Calculated properties

gaseous Pd(O2CH)2 (name: bis(formato)palladium) was studied in ωB97X-D3(BJ), where its Hirshfeld charge on the Pd atom equals 0.71 e and its Hirshfeld charge on each formato ligand equals -0.35 e.

gaseous PdCp(NH2)⁻ (doublet, rearranged, anion of: amido(cyclopentadienyl)palladium) was studied in ωB97X-D3(BJ), where its Hirshfeld charge on the Pd atom equals 0.37 e and its Hirshfeld spin population on the Pd atom equals 0.69.